Simulation summary

[r²SCAN+rVV10] CuIn5Se4S4 in P-42m, at 300 K: lattice thermal conductivity = 3.6 W/(m K), isotopically pure lattice thermal conductivity = 3.7 W/(m K), lattice thermal conductivity in 100 nm grains = 2.2 W/(m K), lattice thermal diffusivity = 2.4 mm²/s, isochoric heat capacity = 1.50 MJ/(m³ K), heat capacity weighted anharmonic linewidth percent of frequency = 1.5
[HSE06 with spin–orbit coupling] BiRuTe in P21/c: undoped Seebeck coefficient with scattering by density of states (600 K) = 102 μV/K, undoped Seebeck coefficient with scattering by density of states (900 K) = 114 μV/K
[r²SCAN+U] MnPtF6 in R-3: rms displacement along one axis at 0 K (Mn) = 0.045 Å, rms displacement along one axis at 0 K (Pt) = 0.031 Å, rms displacement along one axis at 0 K (F) = 0.065 Å
[r²SCAN] NbAu₃Te₂Se₂ in No. 35: refractive indices for light polarised (along a) = 3.057, refractive indices for light polarised (along b) = 3.037, refractive indices for light polarised (along c) = 2.968
[r²SCAN] Ca₂Al₃O₈H₃ in No. 64: vibrational free energy (50 K) = 121 meV/atom, vibrational free energy (100 K) = 120 meV/atom, vibrational free energy (200 K) = 114 meV/atom, vibrational free energy (298 K) = 102 meV/atom, vibrational free energy (600 K) = 35 meV/atom, vibrational free energy (1000 K) = -103 meV/atom
[r²SCAN with spin–orbit coupling] BeCu₂GeTe₄ in No. 82, hole carriers (remark: The undoped crystal's own electrons and holes change the coefficient by 10 μV/K or more up to 10¹⁹ per cm³ at 300 K, up to 10²⁰ at 600 K and up to 10²⁰ at 900 K, and the second set's often at heavier doping and lower temperature too. Those values, of which some even have their sign reversed, hang on the gap, and on giving electrons and holes the same relaxation time. r2SCAN usually makes a gap too narrow. HSE06 gives these bands a gap of 0.52 eV): Seebeck coefficient at 600 K (doping 1e+18 per cm³) = -22 μV/K, Seebeck coefficient at 600 K (doping 1e+19 per cm³) = 33 μV/K, Seebeck coefficient at 600 K (doping 1e+20 per cm³) = 144 μV/K, Seebeck coefficient at 600 K (doping 1e+21 per cm³) = 65 μV/K
[r²SCAN] CsGeB₃O₇ in No. 33: largest longitudinal e = 0.16 C/m², largest longitudinal d = 1.8 pC/N, largest shear d = 5.1 pC/N, size of hydrostatic d = 0.8 pC/N, largest longitudinal g = 38.0 mV m/N, largest thickness coupling k2 = 0.5 %
[r²SCAN] dolomite-type BaTiB₂O₆: electronic permittivity = 3.82, ionic permittivity = 12.9, refractive index = 1.95, birefringence = 0.230, reflectance below the gap = 0.104, electronic polarisability = 13.9 Å³ per formula unit
[HSE06 with spin–orbit coupling] BiKO₂ in No. 15, hole carriers: Seebeck coefficient at 900 K (doping 1e+18 per cm³) = 733 μV/K, Seebeck coefficient at 900 K (doping 1e+19 per cm³) = 535 μV/K, Seebeck coefficient at 900 K (doping 1e+20 per cm³) = 339 μV/K, Seebeck coefficient at 900 K (doping 1e+21 per cm³) = 157 μV/K
[r²SCAN] HgMgS₂ in No. 160: vibrational free energy (50 K) = 35 meV/atom, vibrational free energy (100 K) = 29 meV/atom, vibrational free energy (200 K) = 8 meV/atom, vibrational free energy (298 K) = -23 meV/atom, vibrational free energy (600 K) = -161 meV/atom, vibrational free energy (1000 K) = -402 meV/atom
[r²SCAN with spin–orbit coupling] Lu2O2S in P-3m1, electrons: Seebeck coefficient at 300 K (doping 1e+18 per cm³) = -524 μV/K, Seebeck coefficient at 300 K (doping 1e+19 per cm³) = -328 μV/K, Seebeck coefficient at 300 K (doping 1e+20 per cm³) = -149 μV/K, Seebeck coefficient at 300 K (doping 1e+21 per cm³) = -41 μV/K
[r²SCAN+U] Cr₂PdO₆ in No. 58: rms displacement at 298 K (O, a) = 0.072 Å, rms displacement at 298 K (O, b) = 0.064 Å, rms displacement at 298 K (O, c) = 0.068 Å
[r²SCAN] alpha-GaLiO₂ in No. 166: rms displacement along one axis at 0 K (Li) = 0.089 Å, rms displacement along one axis at 0 K (Ga) = 0.035 Å, rms displacement along one axis at 0 K (O) = 0.051 Å
[r²SCAN+rVV10] AgRbSe₄ in No. 19: rms displacement along one axis at 298 K (Rb) = 0.170 Å, rms displacement along one axis at 298 K (Ag) = 0.167 Å, rms displacement along one axis at 298 K (Se) = 0.146 Å
[r²SCAN+rVV10] CsSH in I4/m: mean phonon frequency (Cs) = 56 cm-1, mean phonon frequency (H) = 1146 cm-1, mean phonon frequency (S) = 145 cm-1
[r²SCAN] Al₂Au₂Th in No. 129: plasma energy = 4.6 eV, root mean square Fermi speed = 0.68 ×10⁶ m/s, states of both spins at Fermi level = 0.36 per eV per atom, electron phonon coupling lambda = 0.33, transport electron phonon coupling = 0.35, phonon energy below which half of the transport coupling lies = 9.7 meV